DFT results

hydroxylated α-cristobalite SiO2(101) (single silanols, 4.9 OH/nm²), reaction O-Hf(OiPr)3* → O-Hf(OH)(OiPr)2* + MeCH=CH2 (alkene elimination; following O-H* + Hf(OiPr)4 → O-Hf(OiPr)3* + iPrOH; the grafted Hf is bonded to one O and one OH of the surface), cell area 1.63 nm² by RPBE//r²SCAN+rVV10 (remark: not checked against measurements) -> barrier height ΔE‡ 1.61 eV, E(TS) − E(adsorbed products) 1.23 eV